Simulation summary

a free-standing (011) film of 8 cation layers cut from polar orthorhombic (Pca21) Hf0.5Zr0.5O2, polar axis c, Hf and Zr in alternate planes, with 1 × (O replaced by NH) on each face per 37 Å² cell
functional: r²SCAN+rVV10
remark: the same calculation in HSE06 missed its lab check; it may have no barrier to the lower form; sensitive to the arrangement of H; only metastable; the k-mesh can miss a band edge
IP (bulk VBM, P⁺ surface): 5.59 eV
depth of the bulk valence band maximum below the vacuum level of the negative polar face: 6.72 eV

a free-standing (110) film of 8 cation layers cut from cubic (fluorite, Fm-3m) CeO2, with 2 HCl taken up on each face per 42 Å² cell
functional: r²SCAN+rVV10
remark: not checked against measurements; sensitive to the arrangement of H; the k-mesh can miss a band edge
surface ionization potential on the side where the vacuum level lies higher: 7.53 eV
IP (surface with the lower vacuum level): 7.34 eV
electron affinity referenced to the higher of the slab's two vacuum levels: 5.60 eV
depth of the conduction band minimum below the lower of the two surface vacuum levels: 5.41 eV
theoretical VBM–CBM gap (counting any surface states): 1.93 eV

free-standing (001) slab of polar orthorhombic (Pca21) Hf0.5Zr0.5O2 with 6 cation layers, polarization along c, alternating Hf and Zr planes, 1×2 surface cell, 2 × (OH⁻ on +P, H⁺ on −P), 1 Ba on Hf sites and 1 O vacancy per 53 Å² cell, dopants mid-film
functional: one-shot HSE06 on r²SCAN+rVV10 orbitals and geometries
remark: not checked against measurements; sensitive to the arrangement of H; the k-mesh can miss a band edge
ionization energy at the positive polar face: 7.23 eV
IP on the negative side of the polarization: 6.69 eV
EA of the positively polarized surface: 2.05 eV
Eea (negatively polarised face): 1.50 eV
theoretical VBM–CBM gap (counting any surface states): 5.18 eV

vacuum-separated HfO2 (112) slab containing 8 cation planes and constructed from the tetragonal structure (space group P42/nmc), Miller indices refer to a 3.6 × 3.6 × 5.2 Å cell, 3 O per 36 Å² cell on each surface replaced by 2 F each
functional: r²SCAN+rVV10
remark: the same calculation in HSE06 missed its lab check; it may have no barrier to the lower form; only metastable; the k-mesh can miss a band edge
ionisation energy from the bulk band edge (face with the higher vacuum level): 10.11 eV
ionisation potential from the bulk valence band maximum at the lower-vacuum-level face: 10.05 eV

free-standing (111) slab of polar orthorhombic (Pca21) HfO2 with 6 cation layers, polar axis c, with 1 × (OH⁻ added on the positive face and H⁺ added on the negative face), doped with 1 Al for Hf and 1 interstitial H per 45 Å² cell, dopants in the outermost cation layer at the polarization's negative face
functional: r²SCAN+rVV10
remark: not checked against measurements; includes a lasting rearrangement of the host; sensitive to the arrangement of H; the k-mesh can miss a band edge
ionization energy at the positive polar face: 6.51 eV
IP on the negative side of the polarization: 6.71 eV
EA of the positively polarized surface: 2.20 eV
Eea (negatively polarised face): 2.40 eV
theoretical VBM–CBM gap (counting any surface states): 4.31 eV

free-standing (100) slab of polar orthorhombic (Pca21) ZrO2 with 6 cation layers, c is the polar axis, 1×2 cell, bare, 2 In substituting Zr plus 1 missing O per 51 Å² cell, in the film's middle layers
functional: r²SCAN+rVV10
remark: not checked against measurements; the doped film is only metastable; the k-mesh can miss a band edge
surface ionization potential on the side where the vacuum level lies higher: 7.58 eV
IP (surface with the lower vacuum level): 7.33 eV
electron affinity referenced to the higher of the slab's two vacuum levels: 3.99 eV
depth of the conduction band minimum below the lower of the two surface vacuum levels: 3.74 eV
theoretical VBM–CBM gap (counting any surface states): 3.59 eV

a free-standing (100) film of 12 cation layers cut from α-PbO2-type (Pbcn) GeO2, indexed on a 4.3 × 5.3 × 4.8 Å cell, bare
functional: r²SCAN+rVV10
remark: not checked against measurements; the k-mesh can miss a band edge
E_vac − E_VBM averaged over both surfaces: 8.79 eV
mean electron affinity of the two faces: 6.42 eV
theoretical VBM–CBM gap (counting any surface states): 2.37 eV

vacuum-separated ZrO2 (101) slab containing 6 cation planes and constructed from the tetragonal structure (space group P42/nmc), indexed on a 3.6 × 3.6 × 5.2 Å cell, with 2 H2O taken up on each face, doped with 2 La for Zr and 1 O vacancy per 45 Å² cell, dopants in the outermost cation layer
functional: r²SCAN+rVV10
remark: not checked against measurements; includes a lasting rearrangement of the host; sensitive to the arrangement of H; the k-mesh can miss a band edge
ionization potential (IP) at the face nearest the dopants: 5.97 eV
ionization potential on the side away from the dopants: 6.56 eV
electron affinity χ on the dopant side: 1.65 eV
EEA at the face opposite the dopant side: 2.24 eV
theoretical VBM–CBM gap (counting any surface states): 4.32 eV

a free-standing (001) film of 2 cation layers cut from polar orthorhombic (Pca21) ZrO2, polar axis c, with 2 H2O taken up on each face per 27 Å² cell
functional: one-shot HSE06 on r²SCAN+rVV10 orbitals and geometries
remark: this method missed its lab check; it may have no barrier to the lower form; sensitive to the arrangement of H; only metastable; the k-mesh can miss a band edge
IP (bulk VBM, P⁺ surface): 6.49 eV
depth of the bulk valence band maximum below the vacuum level of the negative polar face: 6.75 eV

free-standing (010) slab of polar orthorhombic (Pca21) ZrO2 with 6 cation layers, polarization axis c, 2×1 in-plane supercell, no surface passivation, 2 Zr replaced by Al plus 1 O vacancy per 54 Å², substitution one cation layer below the outermost
functional: one-shot HSE06 on r²SCAN+rVV10 orbitals and geometries
remark: not checked against measurements; the k-mesh can miss a band edge
ionization potential (IP) at the face nearest the dopants: 8.33 eV
ionization potential on the side away from the dopants: 8.77 eV
electron affinity χ on the dopant side: 3.12 eV
EEA at the face opposite the dopant side: 3.56 eV
theoretical VBM–CBM gap (counting any surface states): 5.21 eV

a free-standing (0001) film of 4 cation layers cut from hexagonal (P-3m1) La2O3, indexed on a 3.9 × 3.9 × 6.1 Å cell, 2×2 cell, with 1 H2O taken up on each face per 53 Å² cell
functional: HSE06 on r²SCAN+rVV10 geometries
remark: not checked against measurements; it may have no barrier to the lower form; sensitive to the arrangement of H; only metastable; the k-mesh can miss a band edge
E_vac − E_VBM averaged over both surfaces: 5.67 eV
mean electron affinity of the two faces: 1.08 eV
theoretical VBM–CBM gap (counting any surface states): 4.59 eV

a free-standing (100) film of 6 cation layers cut from polar orthorhombic (Pca21) Hf0.5Zr0.5O2, polar axis c, Hf and Zr in alternate planes, 1×2 cell, bare, doped with 2 Sm for Hf and 1 O vacancy per 51 Å² cell, dopants in the middle layers
functional: r²SCAN+rVV10
remark: not checked against measurements; the doped film is only metastable; the k-mesh can miss a band edge; 4f levels left out
ionisation potential at the surface with the higher vacuum level before doping: 7.38 eV
ionization energy of the face with the lower pre-doping vacuum level: 7.65 eV
EA at the face with the higher vacuum level prior to doping: 3.44 eV
electron affinity at the face with the lower vacuum level before doping: 3.71 eV
theoretical VBM–CBM gap (counting any surface states): 3.94 eV